{"compound": "Co2PtNi2", "space_group": "R-3m", "system": "biaxially strained by +0.8% in the (0001) plane", "method": "EAM (force field)", "V/N [Å³ per atom]": 11.9}
{"compound": "GaAl3N4", "space_group": "Pm", "system": "-2% biaxial strain in the (010) plane", "method": "PBE+D4", "effective mass of electrons [m0]": 0.29}
{"compound": "SnGeO3", "space_group": "C2/m", "system": "(001) biaxial strain, ε_∥ = +1.5%, ε_⊥ = 0", "method": "PET-OMat-S+D3(BJ) (machine-learned potential)", "energy difference ΔE with respect to the unstrained lattice [meV/atom]": 4.007, "direction-averaged in-plane stress σ_ip (positive for tension) [GPa]": 3.118}
{"compound": "ZrGeSi2O8", "space_group": "Pm", "method": "DFT-PBEsol", "bulk modulus B_0 [GPa]": 249}
{"compound": "GaSb4As5", "space_group": "Cm", "method": "HSE06@PBE", "theoretical bandgap energy [eV]": 1.14}
{"compound": "In2ClI", "space_group": "P4/mmm", "method": "HSE06@PBE", "theoretical smallest valence-to-conduction band gap at the same k-point [eV]": 1.269}
{"compound": "GdRu2Ge2", "space_group": "I4/mmm", "system": "-0.5% biaxial strain in the (001) plane", "method": "DFT-PBEsol", "unit-cell parameter a [Å]": 4.191, "c lattice constant [Å]": 9.903, "density [g/cm³]": 9.636, "average distance from each atom to its closest neighbor [Å]": 2.577, "minimum first-shell distance around Gd [Å]": 3.227, "d_max from Gd to its first coordination shell [Å]": 3.674, "lab value": "unstrained GdRu2Ge2 (CeAl2Ga2 type, I4/mmm): a = 4.231, c = 9.895 Å"}
{"compound": "Zr2CSi", "space_group": "Pmm2", "method": "DFT-PBE", "formation enthalpy [eV/atom]": -0.34}
{"compound": "CdSn5Se6", "space_group": "Cmm2", "method": "DFT-PBEsol", "theoretical bandgap energy [eV]": 0.00}
{"compound": "ordered Mo0.5W0.5Se2", "system": "sheet", "method": "DFT (LDA)", "formation enthalpy [eV/atom]": -0.62}
{"compound": "AlB5As6", "space_group": "Amm2", "method": "PBE+D3(BJ)", "formation enthalpy [eV/atom]": 0.50}
{"compound": "ordered Sn0.5Si0.5O2", "space_group": "F-43m", "system": "under 5 GPa pressure", "method": "DFT-r2SCAN", "V/N [Å³ per atom]": 21.3}
{"compound": "SbAlSe2Te", "space_group": "R3m", "method": "DFT (LDA)", "remark": "doubtful: the gap is so narrow that the bands may be inverted", "m_h* (harmonic average over directions) [m0]": 0.196}
{"compound": "NbSTe", "space_group": "P-3m1", "method": "PBE+D3(BJ)", "V/N [Å³ per atom]": 21.8}
{"compound": "La2ZnTi3O10", "space_group": "I-4m2", "system": "biaxially strained by +0.8% in the (110) plane", "method": "DFT-PBE", "unit-cell parameter a [Å]": 3.845, "c lattice constant [Å]": 27.62, "density [g/cm³]": 5.260, "average distance from each atom to its closest neighbor [Å]": 1.994, "minimum first-shell distance around O [Å]": 1.806, "d_max from O to its first coordination shell [Å]": 1.981}
{"compound": "TiCrP", "space_group": "P-62m", "system": "under 10 GPa pressure", "method": "DFT-PBEsol", "N(E) within ~0.2 eV of E_F [states/eV per atom]": 0.487}
{"compound": "ordered CdTe0.25S0.75", "space_group": "P-43m", "system": "under uniaxial strain of +0.8% in the [111] direction", "method": "Stillinger-Weber (force field)", "remark": "without LO-TO splitting", "highest optical phonon frequency at Γ [cm⁻¹]": 365}
{"compound": "ilmenite KSbO3", "system": "under +6.75% shear between [0001] and [11-20]", "method": "DFT-r2SCAN", "energy difference ΔE with respect to the unstrained lattice [meV/atom]": 5.994, "tangential stress [GPa]": 1.875}
{"compound": "HfBiCl", "system": "sheet", "method": "PW91", "theoretical bandgap energy [eV]": 0.00}
{"compound": "ordered Hf0.25Zr0.25Ti0.5N", "space_group": "Cccm", "method": "MACE-MPA-0 (machine-learned potential)", "polycrystalline shear modulus in the Voigt-Reuss-Hill approximation [GPa]": 132.1, "VRH-averaged elastic modulus E [GPa]": 338.2, "ω_max(Γ) of the simulation cell [cm⁻¹]": 585.4, "configurational energy (I-4m2 ordering taken as zero) [meV/atom]": -8.963, "ν (Hill average)": 0.280, "polycrystalline P-wave velocity [km s⁻¹]": 7.316}
{"compound": "ordered Zr0.25Ti0.75O2", "space_group": "P-4m2", "method": "DFT-PBE", "lowest optical phonon frequency at Γ (imaginary shown as negative) [cm⁻¹]": -125.3, "average high-frequency dielectric constant": 6.095, "orientationally averaged refractive index in the long-wavelength limit": 2.469, "linear birefringence (e-ray index minus o-ray index)": -0.141}
{"compound": "Ag5AuSn2", "space_group": "Pm", "method": "DFT-PBE", "N(E) within ~0.2 eV of E_F [states/eV per atom]": 0.263}
{"compound": "BaSrNb2O6", "space_group": "P4/mmm", "method": "SevenNet-l3i5 (machine-learned potential)", "V/N [Å³ per atom]": 14.0}
{"compound": "Zn3SeTe2", "space_group": "Cmc21", "system": "biaxially strained by +4.5% in the (001) plane", "method": "PBE+D3", "V/N [Å³ per atom]": 28.9}
{"compound": "In2CS", "space_group": "R3m", "method": "DFT-PBEsol", "lowest optical phonon frequency at Γ (imaginary shown as negative) [cm⁻¹]": 65.93}
{"compound": "NbMoN2", "space_group": "P-3m1", "system": "biaxially strained by +1% in the (10-10) plane", "method": "DFT-PBEsol", "c lattice constant [Å]": 5.767, "density [g/cm³]": 8.768, "average distance from each atom to its closest neighbor [Å]": 2.183, "minimum first-shell distance around Mo [Å]": 2.174, "d_max from Mo to its first coordination shell [Å]": 2.179, "perpendicular strain ε_⊥ along the (10-10) normal [%]": -0.705}
{"compound": "La2TiScO6", "space_group": "P4/mmm", "method": "DFT-PBE", "N(E_F) [states/eV per atom]": 0.355}
{"compound": "In6TeSSe4", "space_group": "Cm", "system": "biaxially strained by -1.2% in the (001) plane", "method": "PBE+D3(BJ)", "d_max from S to its first coordination shell [Å]": 2.611, "perpendicular strain ε_⊥ along the (001) normal [%]": 2.689}
{"compound": "Ti2Cr3AuGa3", "space_group": "P63/mcm", "method": "DFT-PBE", "V/N [Å³ per atom]": 15.6}
{"compound": "MgCdAsCl", "space_group": "P3m1", "system": "constrained to the MgZnAsCl lattice", "method": "DFT-PBEsol", "average distance from each atom to its closest neighbor [Å]": 2.518, "mean first-shell distance at the Cd site [Å]": 2.493}
{"compound": "VFe2Al", "space_group": "Fm-3m", "system": "biaxially strained by -1% in the (110) plane", "method": "WC", "lowest optical phonon frequency at Γ (imaginary shown as negative) [cm⁻¹]": 235.5}
{"compound": "ordered Si0.5Ge0.5", "space_group": "P3m1", "method": "DFT-HSE06", "theoretical bandgap energy [eV]": 0.98, "lab value": "Si0.5Ge0.5 (alloy, amorphous): optical gap = 1.45 eV (film, hydrogenated a-Si,Ge:H, about 50 at.% Ge, glow discharge, Tauc plot)"}